DFT results

[PBE] ordered In0.2Ga0.8As0.8P0.2 [I-4] (remark: doubtful: it includes the strain energy of another functional's geometry): mixing energy relative to InGa4As5 and InGa4P5 in the I-4 structure = 4.145 meV per atom